With r2SCAN on HSE06 geometries, we obtain for the O$_{i}$–Zr$_{In}$ pair in c-In$_{2}$O$_{3}$ (charge 0, spin 1/2, on the In site with 6 O at a mean 2.19 Å, about C1 symmetry, nucleus: In with 6 O at 2.13 to 2.27 Å, 3.11 Å from the atom with the most spin) (remark: this charge is never the stable one; the isotropic part lacks core polarization) an A$_{iso}$(¹¹⁵In) of -50.0 MHz and a b(¹¹⁵In) (A∥ = a + 2b) of -1.35 MHz.